Computed values

ZrPt, (001)-oriented film, thickness ≈ 8 Å, Al substituted for the outermost Pt by DFT (LDA) -> density of electronic states g(E) within roughly 0.2 eV on either side of the Fermi level 0.947 states/eV per atom
MnVO4 (100) surface (Cmmm), 6.3 Å thick film by RPBE -> density of electronic states g(E) within roughly 0.2 eV on either side of the Fermi level 0.296 states/eV per atom, spin polarization near the Fermi level 99.81 %, largest on-site spin moment 2.969 Bohr magnetons
Cu2Sb-type MnAlGe (P4/nmm), (100) surface, 7.7 Å film by DFT-PBEsol -> density of electronic states g(E) within roughly 0.2 eV on either side of the Fermi level 0.670 states/eV per atom, spin polarization near the Fermi level -14.38 %, largest on-site spin moment 2.510 Bohr magnetons
NbW2Mo (Cmm2) by DFT-PBEsol -> density of electronic states g(E) within roughly 0.2 eV on either side of the Fermi level 0.417 states/eV per atom, average vF 7.288 10⁵ m/s
NiGe, (010)-oriented film, around 10 Å in thickness by WC -> density of electronic states g(E) within roughly 0.2 eV on either side of the Fermi level 0.410 states/eV per atom
D023 HfAl3 (100) surface, 10.0 Å thick film by DFT-PBE -> density of electronic states g(E) within roughly 0.2 eV on either side of the Fermi level 0.411 states/eV per atom
LaAgSb2 (100) surface (P4/nmm), 4.4 Å thick film by DFT-PBEsol -> density of electronic states g(E) within roughly 0.2 eV on either side of the Fermi level 0.414 states/eV per atom
PtNiGeSi (010) surface (Pmc21), 17.7 Å thick film by DFT-PBE -> density of electronic states g(E) within roughly 0.2 eV on either side of the Fermi level 0.402 states/eV per atom
θ-Al2Cu (101) surface, 3.8 Å thick film by DFT (LDA) -> density of electronic states g(E) within roughly 0.2 eV on either side of the Fermi level 0.509 states/eV per atom
ordered Sn0.5Ge0.25Si0.25 (Fmm2) by DFT (LDA) -> density of electronic states g(E) within roughly 0.2 eV on either side of the Fermi level 0.372 states/eV per atom, average vF 9.304 10⁵ m/s
Hf3S2Se2Te2 (C2/m) by DFT (LDA) -> density of electronic states g(E) within roughly 0.2 eV on either side of the Fermi level 0.162 states/eV per atom
LaIrSi3 (100) surface (I4mm), 8.6 Å thick film by RPBE -> density of electronic states g(E) within roughly 0.2 eV on either side of the Fermi level 0.476 states/eV per atom
Au, (001) film, about 12 Å thick by DFT-r2SCAN -> density of electronic states g(E) within roughly 0.2 eV on either side of the Fermi level 0.273 states/eV per atom
LiFeAs (P4/nmm) by DFT-PBE -> density of electronic states g(E) within roughly 0.2 eV on either side of the Fermi level 0.603 states/eV per atom, spin polarization near the Fermi level -50.27 %, largest on-site spin moment 0.467 Bohr magnetons
NbPS (001) surface (Immm), 6.0 Å thick film by DFT-PBEsol -> density of electronic states g(E) within roughly 0.2 eV on either side of the Fermi level 0.508 states/eV per atom
AlB2-type ZrB2 by DFT (LDA) -> density of electronic states g(E) within roughly 0.2 eV on either side of the Fermi level 0.107 states/eV per atom
Zr3RuW2Si3 (Amm2) by DFT-PBE -> density of electronic states g(E) within roughly 0.2 eV on either side of the Fermi level 0.561 states/eV per atom
ZrN (P63/mmc) by WC -> density of electronic states g(E) within roughly 0.2 eV on either side of the Fermi level 0.370 states/eV per atom, average vF 4.643 10⁵ m/s
ordered W0.5Mo0.5Te2 (Pmn21), freestanding sheet, thickness of 3 layers by revPBE -> density of electronic states g(E) within roughly 0.2 eV on either side of the Fermi level 0.239 states/eV per atom
WTeSe (Pm), freestanding sheet, thickness of 2 layers by r²SCAN+rVV10 (remark: doubtful) -> density of electronic states g(E) within roughly 0.2 eV on either side of the Fermi level 0.103 states/eV per atom
Ta3CN2 (Amm2) by WC -> density of electronic states g(E) within roughly 0.2 eV on either side of the Fermi level 0.219 states/eV per atom
NbSTe (R3m) by vdW-DF-C09 -> density of electronic states g(E) within roughly 0.2 eV on either side of the Fermi level 0.822 states/eV per atom, average vF 3.266 10⁵ m/s
GaAl3 (C2/m), (010) surface, 8.8 Å film by DFT-PBE -> density of electronic states g(E) within roughly 0.2 eV on either side of the Fermi level 0.434 states/eV per atom
FeSbAs (Pmn21), (100) surface, 7.5 Å film by DFT-PBE (remark: doubtful) -> density of electronic states g(E) within roughly 0.2 eV on either side of the Fermi level 0.986 states/eV per atom
Sc2In (10-10) surface (P63/mmc), 12.9 Å thick film by DFT (LDA) -> density of electronic states g(E) within roughly 0.2 eV on either side of the Fermi level 1.077 states/eV per atom
In, (001) film, about 7 Å thick, with Sb for the outermost In by DFT-PBE -> density of electronic states g(E) within roughly 0.2 eV on either side of the Fermi level 0.758 states/eV per atom
Zr2NbC2N (10-10) surface (P-3m1), 11.2 Å thick film by DFT-PBEsol -> density of electronic states g(E) within roughly 0.2 eV on either side of the Fermi level 0.374 states/eV per atom
W2Mo, (001)-oriented film, thickness ≈ 14 Å, Ru substituted for the outermost W by DFT (LDA) -> density of electronic states g(E) within roughly 0.2 eV on either side of the Fermi level 0.761 states/eV per atom
Zr2Ni (I4/mcm) by DFT-r2SCAN -> density of electronic states g(E) within roughly 0.2 eV on either side of the Fermi level 0.911 states/eV per atom
Ca2N (11-20) surface (R-3m), 9.0 Å thick film by DFT-PBE -> density of electronic states g(E) within roughly 0.2 eV on either side of the Fermi level 0.342 states/eV per atom
orthorhombic CuSe2 (100) surface, 12.7 Å thick film by PBE+D3(BJ) -> density of electronic states g(E) within roughly 0.2 eV on either side of the Fermi level 0.512 states/eV per atom
PdAuSn2, (10-10)-oriented film, thickness ≈ 15 Å, Bi substituted for the outermost Sn by DFT-PBE (remark: doubtful) -> density of electronic states g(E) within roughly 0.2 eV on either side of the Fermi level 0.511 states/eV per atom